## antipolar o-ZrO2 (Pbca), +1% biaxial strain relative to the polar phase's (101) plane, lowest-energy orientation for this phase
r²SCAN+rVV10 results
effective coordination number of Zr: 6.8
mean Zr bond length: 2.158 angstrom
effective coordination number of O: 3.4
mean O bond length: 2.156 angstrom

## o-ZrO2 (Pca2_1) anion-codoped with N (1.56% of the anion sites) and H (1.56% of the anion sites), Zr32O62NH supercell, zero stress
r²SCAN+rVV10 results
effective coordination number of Zr: 6.8
mean Zr bond length: 2.147 angstrom
effective coordination number of O: 3.4
mean O bond length: 2.145 angstrom
effective coordination number of N: 3.9
mean N bond length: 2.140 angstrom

## polar orthorhombic (Pca21) ZrO2 with N on 3.12% of the anion sites and compensating vacancies on 1.56% of the O sites, clamped to the polar phase's (111) plane at +2% biaxial strain, in its own lowest orientation, Zr32O61N2 cell
r²SCAN+rVV10 results
effective coordination number of Zr: 6.5
mean Zr bond length: 2.155 angstrom
effective coordination number of O: 3.3
mean O bond length: 2.155 angstrom
effective coordination number of N: 3.7
mean N bond length: 2.151 angstrom